{"formula": "Lu(SeO3)F", "sg": "P21/c", "xc": "r2SCAN", "elastic constant (C11) [GPa]": 233, "elastic constant (C12) [GPa]": 37.7, "elastic constant (C13) [GPa]": 33.1, "elastic constant (C22) [GPa]": 122, "elastic constant (C23) [GPa]": 36.9, "elastic constant (C33) [GPa]": 143}
{"formula": "Ti7VN8", "sg": "Fm-3m, No. 225", "xc": "r2SCAN", "site moments (V) [μB]": 1.44}